Calculated properties

We ran r2SCAN ΔSCF on r2SCAN+rVV10 geometries on an I atom (bonded to Si) of intact adsorbed SiH2I2 on Ru(0001) surface with a 1/4 ML p(2×2) oxygen adlayer in hcp hollow sites (coverage 0.99 × 10¹⁴ cm⁻²) (remark: not checked against measurements; at best metastable, as a reacted form is lower; a charge-transfer final state, so the main line may lie higher) and found that its I 3d5/2 core-level shift (CLS) from I bound to Si in gas-phase SiH2I2 after conversion to the vacuum scale by adding the adsorbate-free surface's work function is -2.80 eV and its final-state component ΔE_final of the I 3d5/2 shift from I bonded to Si in SiH2I2 gas, after addition of the work function of the surface without adsorbate is -1.87 eV.

When an I atom (in HfI3; bonded to Hf, and to Al of the surface; one of 3 alike) of reacted HfI4 (split into HfI3 (on Al and O) and I (on Al)) on bare α-Al2O3(0001) (coverage 0.73 per nm²) is calculated with r2SCAN ΔSCF on r2SCAN+rVV10 geometries (remark: not checked against measurements; other products may be lower), the I 3d5/2 XPS chemical shift referenced to the I atom bonded to Hf in the free HfI4 molecule is -0.63 eV, the ΔBE_initial(I 3d5/2) vs. I bonded to Hf in HfI4(g) is 0.06 eV and the final-state term of ΔBE(I 3d5/2) vs. gas-phase HfI4 (reference I bonded to Hf) is -0.69 eV.

When an I atom (bonded to Hf; I-Hf 2.82 Å; one of 2 alike) of intact adsorbed HfI4 on a-SiO2 with OH coverage of 4.1 nm⁻² (coverage 0.69 × 10¹⁴ cm⁻²) is calculated with PBEsol ΔSCF on r2SCAN+rVV10 geometries (remark: not checked against measurements; one small patch, and a learned potential made the glass; the surface is metastable, as it has a lower form), the I 3d5/2 XPS chemical shift referenced to the I atom bonded to Hf in the free HfI4 molecule is -2.11 eV.

When an I atom (bonded to Si of the surface; accepting an H bond from N) of reacted HfI4 (split into HfI3 (on N) and I (on Si)) on non-crystalline Si3N4 functionalized with NH2 at 4.3 groups/nm² and NH at 4.3 groups/nm² (coverage 0.86 × 10¹⁴ cm⁻²) is calculated with HSE06 ΔSCF on r2SCAN+rVV10 geometries (remark: not checked against measurements; one small patch, and a learned potential made the glass; the surface is metastable, as it has a lower form; other products may be lower), the I 3d5/2 XPS chemical shift referenced to the I atom bonded to Hf in the free HfI4 molecule is -2.72 eV.